Computed values

crystal  symmetry  method  remark  formation energy [eV atom⁻¹]  measured
bixbyite In2O3  Ia-3  MACE-MPA-0 (machine-learned potential)  -  -1.75  formation enthalpy -930.9 kJ/mol, or -1.93 eV/atom (298 K)
LiSbS  P21/m  PBEsol  -  -0.74  -
In2Si2O7  C2/m  r2SCAN  -  -2.54  -
tetragonal La4Pt6ZnHgSn8  No. 121  r2SCAN  -  -0.88  -
orthorhombic silicon monotelluride  No. 36  r2SCAN+D3(BJ)  -  -0.02  -
Mo2AlC  R3m  LDA  doubtful: it includes the strain energy of another functional's geometry  -0.18  -
hexagonal Fe3In  No. 194  SOGGA  doubtful: it includes the strain energy of another functional's geometry  0.12  -
TiWCr2N2  P4mm  PBEsol  -  -0.79  -